r²SCAN gives ordered Mg4PdAg2Sn0.5Si0.5 [C2/m] (6 GPa) a longest Si bond length in the first coordination shell of 2.840 angstrom and a (V − V_0)/V_0 of -6.794 %. GGA-PBEsol gives Cu2SiSe3 [P21/c] (-1.5% (001) biaxial strain) a longest Si bond length in the first coordination shell of 2.337 angstrom and a strain perpendicular to the (001) plane of 1.607 %. r²SCAN gives CoPtNiSi3 [Pmm2] (uniaxial strain ε = -2.4% along [100]) a longest Si bond length in the first coordination shell of 3.136 angstrom and a mean strain normal to the load axis of 1.186 %. r²SCAN gives Sn5Pb3Si2 [Imm2] (-1.5% (010) biaxial strain) a longest Si bond length in the first coordination shell of 2.721 angstrom and a strain perpendicular to the (010) plane of 1.306 %. r²SCAN predicts that Mg2Si [Pnma] (uniaxial strain ε = -1.6% along [001]) has a longest Si bond length in the first coordination shell of 3.062 angstrom and a mean strain normal to the load axis of 0.345 %. r²SCAN predicts that ordered Ge0.4Si0.6 [Imma] (-1% (010) biaxial strain) has a longest Si bond length in the first coordination shell of 2.394 angstrom and a strain perpendicular to the (010) plane of 0.465 %. r²SCAN gives ScInSi2O7 [Imma] a longest Si bond length in the first coordination shell of 1.810 angstrom. r²SCAN predicts that ordered Cu3Si0.5Ge0.5 [Pmm2] (uniaxial strain ε = -1% along [100]) has a longest Si bond length in the first coordination shell of 2.642 angstrom and a mean strain normal to the load axis of 0.355 %. HSE predicts that Na4MgSi2Se6 [C2] (uniaxial strain ε = -3% along [100]) has a longest Si bond length in the first coordination shell of 2.298 angstrom and a mean strain normal to the load axis of 0.747 %. r²SCAN predicts that TiNi2Si6 [Immm] (+2% (010) biaxial strain) has a longest Si bond length in the first coordination shell of 2.778 angstrom and a strain perpendicular to the (010) plane of -1.951 %. r²SCAN predicts that Sn2Si4GeC [Pm] (3 GPa) has a longest Si bond length in the first coordination shell of 2.601 angstrom and a (V − V_0)/V_0 of -3.307 %. r²SCAN predicts that Zr3MoRu2Si3 [Amm2] (-1.5% uniaxial strain along [001]) has a longest Si bond length in the first coordination shell of 2.820 angstrom and a mean strain normal to the load axis of 0.463 %. HSE gives Bi2Si2O7 [C2/m] (+1% biaxial strain in the (001) plane) a longest Si bond length in the first coordination shell of 1.648 angstrom and a strain perpendicular to the (001) plane of -1.224 %. r²SCAN predicts that orthorhombic MnCoSi [Pnma] has a longest Si bond length in the first coordination shell of 2.563 angstrom. r²SCAN gives TiMo2Si3Ge3 [C2] (uniaxial strain ε = +2.4% along [010]) a longest Si bond length in the first coordination shell of 2.876 angstrom and a mean strain normal to the load axis of -0.391 %. r²SCAN gives VNiSi [Pnma] (-3% (010) biaxial strain) a longest Si bond length in the first coordination shell of 2.556 angstrom and a strain perpendicular to the (010) plane of 3.732 %. HSE gives Si2CN4 [Aea2] a longest Si bond length in the first coordination shell of 1.729 angstrom. r²SCAN gives ordered Si0.375Ge0.625O2 [P1] (3 GPa) a longest Si bond length in the first coordination shell of 1.633 angstrom and a (V − V_0)/V_0 of -3.637 %. r²SCAN gives Ti4MoSi3 [Cmmm] a longest Si bond length in the first coordination shell of 3.038 angstrom. r²SCAN gives Sr2Si3 [Cmcm] a longest Si bond length in the first coordination shell of 2.415 angstrom. r²SCAN predicts that CoPdNi2Si4 [Pm] (-1.5% (001) biaxial strain) has a longest Si bond length in the first coordination shell of 2.712 angstrom and a strain perpendicular to the (001) plane of 1.391 %. r²SCAN gives Ag5Si [Amm2] (+3% uniaxial strain along [100]) a longest Si bond length in the first coordination shell of 2.926 angstrom and a mean strain normal to the load axis of -1.002 %. GGA-PBEsol predicts that ordered SrMn2Si1.5Ge0.5 [Amm2] (6 GPa) has a longest Si bond length in the first coordination shell of 2.329 angstrom and a (V − V_0)/V_0 of -6.121 %. HSE gives ZnSiP2 [Pna21] (+1.5% uniaxial strain along [100]) a longest Si bond length in the first coordination shell of 2.266 angstrom and a mean strain normal to the load axis of -0.331 %. r²SCAN predicts that CrB-type ZrSi (uniaxial strain ε = +0.75% along [100]) has a longest Si bond length in the first coordination shell of 2.923 angstrom and a mean strain normal to the load axis of -0.198 %. r²SCAN gives ordered Ge1.25Si1.75C [Pm] (20 GPa) a longest Si bond length in the first coordination shell of 2.282 angstrom and a (V − V_0)/V_0 of -12.35 %. r²SCAN predicts that high-temperature BaSiO3 has a longest Si bond length in the first coordination shell of 1.667 angstrom. r²SCAN predicts that La2SiO5 [C2/c] (-3% biaxial strain in the (001) plane) has a longest Si bond length in the first coordination shell of 1.648 angstrom and a strain perpendicular to the (001) plane of 1.579 %. r²SCAN gives Ge2Si2C [Imm2] a longest Si bond length in the first coordination shell of 2.338 angstrom. r²SCAN predicts that ZrNiSi3 [Cmmm] (6 GPa) has a longest Si bond length in the first coordination shell of 2.324 angstrom and a (V − V_0)/V_0 of -3.551 %. r²SCAN gives GeSi13 [Cm] (1 GPa) a longest Si bond length in the first coordination shell of 2.389 angstrom and a (V − V_0)/V_0 of -1.016 %. r²SCAN gives PbSiGe2 [Pmm2] (+0.75% (001) biaxial strain) a longest Si bond length in the first coordination shell of 2.654 angstrom and a strain perpendicular to the (001) plane of -0.611 %.